DFT results

Q: What does r2SCAN+rVV10 give for CdTlSb (Pnma)?
A: The absolute value of eQV_zz/h at the antimony nucleus is 30.2 MHz and the highest NQR transition frequency for Sb is 9.02 MHz.

Q: What does r2SCAN + SOC give for Mg₃MnPd₄ (P4/mmm)?
A: The magnetocrystalline anisotropy energy per unit volume is 0.13 MJ/m³ and the magnetocrystalline anisotropy (MCA) is 0.10 meV per magnetic atom.

Task: estimate the r2SCAN with HSE06 band edges result for oxygen on the fluorine site (OF) in BaGaF₅ (P2₁2₁2₁) (4a site at x = 0.02, y = 0.86, z = 0.0, growth conditions giving the lowest defect formation energy).
Answer: defect formation energy E^f for a mid-gap Fermi level 1.20 eV

Task: estimate the r2SCAN+rVV10 result for InAl₄Sb₅ (Imm2).
Answer: square root of the a-axis mean-square displacement of Sb at 298 K 0.104 Å, rms displacement of Sb along the b axis at 298 K 0.100 Å and 298 K rms displacement ⟨u_c²⟩^(1/2) of antimony atoms 0.104 Å

Q: What does r2SCAN with HSE06 band edges give for F on O's site in TiSn2O4 (P42/mbc) (site 8h at 0.1 0.62 0, in the growth that favours it most) (remark: further charges may be stable)?
A: The defect formation energy E^f for a mid-gap Fermi level is 0.14 eV.

Task: estimate the HSE06 + SOC result for valence-band holes in Ag₂HgGeSe₂S₂ (Fmm2).
Answer: S (900 K, doping 1e+18 cm⁻³) 392 μV/K, S (900 K, doping 1e+19 cm⁻³) 535 μV/K, S (900 K, doping 1e+20 cm⁻³) 344 μV/K and S (900 K, doping 1e+21 cm⁻³) 160 μV/K

Task: estimate the r2SCAN + SOC result for Mn₃Fe (Pmmm).
Answer: magnetocrystalline anisotropy energy per unit volume 1.21 MJ/m³, magnetocrystalline anisotropy (MCA) 0.10 meV per magnetic atom, anisotropy field 2.5 T, κ (magnetic hardness) 1.00 and theoretical maximum energy product 302 kJ/m³

Q: What does r2SCAN + SOC give for CrNiPt₆ (P4/mmm)?
A: The magnetocrystalline anisotropy energy per unit volume is 0.99 MJ/m³ and the magnetocrystalline anisotropy (MCA) is 0.36 meV per magnetic atom.